Q: What does HSE06 give for the (11-20) surface of PtAg3 in R-3m (4.2 Å film)?
A: The WF is 4.24 eV.

Task: estimate the r²SCAN result for the (110) surface of Sr2Au2Bi in Cmmm (4.5 Å film) (remark: doubtful).
Answer: WF 3.20 eV